Simulation summary

Within hybrid HSE06, at 300 K with vibrations, the thulium molybdenum oxide TmMoO4 (#15) is found to have a V(300 K) from first-order QHA with HSE06 of 11.82 A^3/atom.
the titanium platinum nitride Ti3PtN (#167) was studied in DFT (r2SCAN), where its E_form equals -1.36 eV per atom.
intermetallic Sr4Pd5Zn3 (#187) was studied in DFT (r2SCAN), where its G equals 22 GPa and its Young's modulus of elasticity equals 59 GPa.
Within DFT-PBEsol, V3CP (#63) is found to have a magnetic moment per atom of 0.00 μ_B/atom.
Within DFT (r2SCAN), Sc3ZnGa3 (C2/m) is found to have a highest magnetic moment on any atom of 0.13 μ_B, a saturation magnetisation μ_0M_s of 0.05 T, an absolute spin polarisation at the Fermi level of 16 % and a ferromagnetic stabilization energy relative to the lowest competing magnetic order of 4 meV per magnetic atom.
The (101) face of scandium hafnium nitride Sc3Hf2N4 (#12) was studied in DFT (r2SCAN), where its work function φ equals 2.89 eV.
the indium aluminum phosphide In2AlP3 (#119) was studied in hybrid DFT (HSE06), where its HSE06 lattice thermal conductivity in the a direction at 300 K from the phonon BTE equals 40.48 W/m-K, its HSE06-BTE κl ∥ b at 300 K equals 40.48 W/m-K, its κL,c (300 K, BTE, HSE06) equals 28.60 W/m-K, its MFP below which phonons contribute 50% of κ_lat at 300 K (HSE06, BTE) equals 591.0 nm, its mean lattice contribution to the thermal conductivity at 300 K with all elements monoisotopic (Boltzmann equation, HSE06) equals 36.62 W/m-K and its Γ_4ph/Γ_total of heat-carrying modes (300 K, BTE, HSE06) equals 10.3 %.
Within DFT (r2SCAN), NdK2P5O15 (#9) is found to have a G of 28 GPa and a Young's modulus of elasticity of 71 GPa.